Simulation summary

Formula  Space group  Case  Functional  Remark  Result
tetragonal MgRh2In  P4/mmm  point defect Va_Mg^0, 32-atom cell, from the pure elements  optB88-vdW  doubtful: it includes the strain energy of another functional's geometry  formation energy 3.12 eV
monoclinic ordered Mg0.5Hg0.5Se  Cm  (010)-oriented surface, 8.6 Å film  PET-MAD-S 1.6 (machine-learned potential)  -  surface energy 0.36 J/m2
monoclinic MoSn3S4Te4  Cm  point defect Bi_Te (4-fold site), 1 in 8  r²SCAN  -  lattice constant a 13.65 Å; lattice constant b 8.060 Å; lattice constant c 8.104 Å; mean distance from the doped site to its 4 nearest neighbours 3.035 Å; change in volume per atom 2.604 %
Ru2CoCu  P-6m2  (11-20) surface, 7.8 Å film  HSE  -  density of states within about 0.2 eV of the Fermi level 0.468 states/eV per atom; spin polarisation near the Fermi level -21.61 %; largest spin moment on one atom 2.260 μB